First-principles data

La6CuAuAl6Si4 (space group P-62m)
functional: r2SCAN
V/N: 22 Å³ per atom

anatase TiO2, +1.12% [001]/[100] shear strain
functional: PBEsol
m_e*: 0.57 m_0
measured: unstrained TiO2 (anatase, I41/amd): electron mass 1 m_e (smallest effective mass, slightly oxygen-deficient)